Simulation summary

* orthorhombic CoGaAl in Pnma: r²SCAN mean Bader charge on cobalt atoms -1.67 e, mean Bader charge on gallium atoms -0.11 e, mean Bader charge on aluminum atoms 1.78 e
* tetragonal RbYS₄ in P4/nbm: r²SCAN mean Bader charge on rubidium atoms 0.83 e, mean Bader charge on yttrium atoms 2.00 e, mean Bader charge on sulfur atoms -0.71 e